delafossite ScCuO2 (R-3m, no. 166) / PBEsol / isotropic shear modulus μ (Hill approximation) 46.01 GPa / Young's modulus E in the Hill approximation 125.1 GPa / elastic stiffness constant C11 217.1 GPa / elastic stiffness constant C12 71.86 GPa / elastic stiffness constant C13 108.6 GPa
orthorhombic Pt2Pd2In (Immm, no. 71) / r2SCAN+D3(BJ) / atomic volume 16 Å³ per atom